Calculated properties

reaction Mo(N(CH3)2)4* → Mo(CH3NCH2)(N(CH3)2)3* + H* on Mo(110)
functional: harmonic transition-state theory on RPBE//rev-vdW-DF2
log10 of the forward rate constant in s⁻¹ at 200 °C: 12.0
log10 of the forward rate constant in s⁻¹ at 300 °C: 12.1
log10 of the forward rate constant in s⁻¹ at 400 °C: 12.3
log10 of the reverse reaction rate per site in s⁻¹ at unit coverages and 300 °C: 0.9
log10 γ at 300 °C, γ = reaction probability per gas-surface collision: -5.9

Ru(0001), with a quarter layer of O in hcp hollows (2×2), C atom (bonded to 3 H and C) of intact adsorbed RuCpEt(CO)2, coverage 0.99 per nm²
functional: r2SCAN ΔSCF on r2SCAN+rVV10 geometries
remark: its lab check passed, but had no case like this; at best metastable, as a reacted form is lower; the hole is probably overscreened in this small cell
C 1s core-electron binding energy (CEBE) from EF on a scale anchored to one measured line: 284.61 eV

SiO2 (amorphous, surface OH: 4.1 nm⁻²), band of the O-C stretch of CH3 bonded to O (mixed with the skeletal bend at Si bonded to C and three O; Si-O stretch of O bonded to C and Si; the higher in wavenumber of 2 such; one mode per cell) at the reacting site after the step O-H* + SiPh(OMe)3 → O-SiPh(OMe)2* + MeOH, 1.5 nm² cell
functional: r2SCAN+rVV10
remark: such values missed their lab check in r2SCAN+rVV10; one small patch, and a learned potential made the glass; the product may have lower forms
harmonic normal-mode frequency: 1106 cm-1

dissociative ionization of gas-phase RuCl3 by electron impact to give RuCl2⁺ + Cl + 2e⁻
functional: B2GP-PLYP-D3(BJ)//ωB97X-D3(BJ)
remark: not checked against measurements
thermochemical threshold at 0 K: 12.06 eV

bare Pt(111), one impact of a neutral 6.8 eV Xe atom, incident at 30° from the normal, on a line that passes 0.68 Å from Pt at the top and 1.95 Å from Pt at the top, slab at 0 K, depths below the host's highest atom, negative above it
functional: r2SCAN molecular dynamics
remark: one trajectory, not a mean
projectile kinetic energy at 1.3 fs: 6.86 eV
projectile kinetic energy at 24 fs: 6.91 eV
projectile kinetic energy at 44.4 fs: 6.87 eV
projectile kinetic energy at 65 fs: 6.46 eV
projectile kinetic energy at 87.3 fs: 3.90 eV
projectile kinetic energy at 98 fs: 1.58 eV

polar orthorhombic (space group No. 29) ZrO2 co-substituted with Al (6.25% of cation sites) and Si (3.12% of cation sites) plus compensating O-site vacancies (1.56% of O sites), stress-free, one quasi-random Zr29Al2SiO63 cell
functional: HSE06
remark: not checked against measurements; the polar phase is strongly distorted
lattice parameter a: 5.269 Å
b-axis length: 5.008 Å
lattice constant c: 5.056 Å

sapphire (Al2O3), F_{O}, charge -1, F relaxed off the site, like an interstitial beside a vacancy
functional: PBEsol
d(F–O) for the 2nd closest O neighboring F or its starting site: 2.28 Å
longitudinal force constant between F and the 2nd nearest of the O atoms neighboring it or its starting site: 6.0 eV/Å²
F–O distance for the 3rd nearest O atom among the neighbors of F and of its initial site: 2.29 Å
F–O stretching force constant for the 3rd nearest O among the neighbors of F and of its initial site: 6.4 eV/Å²
F–Al distance for the 3rd nearest Al atom among the neighbors of F and of its initial site: 2.37 Å
F–Al stretching force constant for the 3rd nearest Al among the neighbors of F and of its initial site: 0.1 eV/Å²

interstitial H near the interface of SiO2 on Si0.75Ge0.25(001) strained to Si, 1.9 Å into the amorphous SiO2 from interface 2, bonded to 1 O at charge +1, bonded to 1 Si at charge -1
functional: r²SCAN
remark: one site in one model; a metastable level in HSE06; a lower state of another sort isn't counted; the H stays a proton, with its electrons on the stack's own atoms; the same calculation in HSE06 missed its lab check
trap energy ET − EV for the +1/0 transition, with respect to the Si0.75Ge0.25 valence band: 0.51 eV

dissociation of OsO2Cl into OsOCl and O in the gas phase
functional: CCSD(T)//ωB97X-D3(BJ)
remark: not checked against measurements; some of this molecule's thresholds have a large triples correction; includes a large, rough spin-orbit shift
D_0: 5.95 eV

MoSi2 in I4/mmm, Hf_{Si}
functional: PBEsol + defect scattering theory
remark: not checked against measurements; only the initial slope, as a whole at.% may add far less
direction-averaged residual resistivity per atomic percent in the dilute limit: 18.3 μΩ cm per at.%

the gas-phase dissociation FeCpCl(CO)2 → FeCpCl(CO) + CO
functional: PBE0-D3(BJ)//ωB97X-D3(BJ)
remark: not checked against measurements; a ground state's spin is unsure
D_0: 0.95 eV

O-deficient, Sc-doped monoclinic HfO2 (P21/c), 12.5% of cation sites holding Sc and 3.12% of O sites empty for charge neutrality, clamped to the polar phase's (001) plane at +2% biaxial strain, in its own lowest orientation, one quasi-random Hf28Sc4O62 cell
functional: r2SCAN+rVV10
mean qB(Sc): 2.11 e
mean qB(Hf): 2.72 e
mean qB(O): -1.36 e

bare RuAl(110), Cl atom (bonded to Mo, and to Ru of the surface) of intact adsorbed MoOCl4, coverage 1.00 per nm²
functional: PBEsol ΔSCF on r2SCAN+rVV10 geometries
remark: its lab check passed, but had no case like this; at best metastable, as a reacted form is lower
Cl 2p3/2 core-electron binding energy (CEBE) from EF on a scale anchored to one measured line: 198.46 eV

the reaction SiBr3Cl* → SiBr3* + Cl* on Si-terminated NbSi2(10-12)
functional: harmonic transition-state theory on RPBE//rev-vdW-DF2
remark: the path may rise further; only an estimate, as no saddle converged; the reactant is unbound in this method, so this means little
log10 of the forward rate constant in s⁻¹ at 200 °C: 5.7
log10 of the forward rate constant in s⁻¹ at 300 °C: 6.8
log10 of the forward rate constant in s⁻¹ at 400 °C: 7.6

splitting of adsorbed CH2NH into adsorbed CH2N and one hydrogen adatom on the nitrogen-terminated (10-11) plane of epsilon-phase TaN
functional: RPBE//rev-vdW-DF2
Ea from the adsorbed reactant: 1.50 eV
ETS relative to the gas-phase reactant: -0.95 eV

sinoite (Si2N2O), (C_{N}–C_{N}) defect complex, charge +1, spin 1/2, about C1 symmetry, nucleus: Si with 1 O at 1.59 Å, 1 N at 1.70 Å and 2 C at 1.82 to 1.84 Å, 1.82 Å from the atom with the most spin
functional: DD-PBE0 on HSE06 geometries
remark: this charge is never the stable one
Voronoi spin population of the atom: 0.025 electrons

bare TiN(100), reaction [C5H4N]* + Ru(PhEt)(Et-chd) → [C5H4N]Ru(PhEt)* + Et-chd (Ru(PhEt)(Et-chd) = (1-ethyl-1,4-cyclohexadiene)(ethylbenzene)ruthenium) at a full inhibitor layer of pyridine (bound by pyridine → C5H4N* + ½ H2; 4.5 per nm²), 1.78 nm² cell
functional: rev-vdW-DF2//r2SCAN+rVV10
remark: not checked against measurements; from a constrained structure, not a true saddle; its electronic state is in doubt
activation barrier relative to the adsorbed state: 6.25 eV

the aqueous cleavage of the Si-O bond of SiF2-O in the ring SiF2O(SiH2O) (a cluster model of strained SiO2) by HF2⁻, 3 further explicit waters, etchant at 1 mol/L, associative path
functional: ωB97M-V/C-PCM//B3LYP-D4
remark: this method missed its lab check; no saddle was found, so a constrained structure stands in for it
ΔG‡(TS1) vs. separated reactants (Si–O formation, 25 °C): 35.3 kJ mol⁻¹

freestanding 1T-SnSe2 monolayer with one Se adatom
functional: rev-vdW-DF2
q at EF = E_VBM + Eg/2: 0.00 e

zinc-blende Si0.5Ge0.5 in F-43m, v_{Ge}, an ordered alloy, charge -2, spin 1, about D2d symmetry, nucleus: Si with 3 Ge at 2.43 to 2.50 Å, with the most spin, mean of 4 alike
functional: HSE06
remark: a lower, rearranged state exists; the state is in doubt; the isotropic part lacks core polarization
²⁹Si isotropic hyperfine coupling constant: -232 MHz
²⁹Si anisotropic HFCC A_aniso (A∥ = A_iso + 2A_aniso): -9.34 MHz

In-Ga-Zn oxide (amorphous, 5:1:3 metal atomic ratio), O atom (bonded to 3 In and 1 Zn; to 3 In without the defect; 3.87 Å from the defect) at interstitial H (charge +1; as a hydroxyl; nearest metals Zn at 2.4 Å, In at 2.6 Å, Ga at 2.6 Å, In at 2.8 Å and In at 3.1 Å)
functional: LAK on r2SCAN geometries
remark: such values missed their lab check; a learned potential made the glass; the sign means little, as η is near 1
¹⁷O quadrupole coupling constant (C_Q): -2.45 MHz

Ta2N in P-31m, Mn migration by the vacancy mechanism, on Ta's site, paired with a vacancy of Ta
functional: RPBE on r2SCAN geometries
local magnetic moment on Mn in the most stable configuration: 2.89 Bohr magnetons

N(CH3)2(a) → CH3NCH2(a) + H(a) on CoAl(110)-Al/Co
functional: harmonic transition-state theory on optB88-vdW//rev-vdW-DF2
remark: the same calculation in rev-vdW-DF2 missed its lab check on barriers
log10 of the forward rate constant in s⁻¹ at 200 °C: 10.1
log10 of the forward rate constant in s⁻¹ at 300 °C: 10.7
log10 of the forward rate constant in s⁻¹ at 400 °C: 11.1
log10 of the reverse reaction rate per site in s⁻¹ at unit coverages and 300 °C: 3.5

a-InGaZnO4 at a low density of 5.24 g/cm³, O atom (bonded to 1 Ga and 2 Zn; 3.06 Å from the defect) at interstitial H (charge -1; as H on metal; nearest metals Ga at 1.6 Å, Zn at 3.1 Å, Zn at 3.2 Å, Ga at 3.2 Å and Zn at 3.3 Å)
functional: LAK on r2SCAN geometries
remark: such values missed their lab check; a learned potential made the glass; usually not the lowest form at this charge
¹⁷O quadrupole coupling constant (C_Q): 5.46 MHz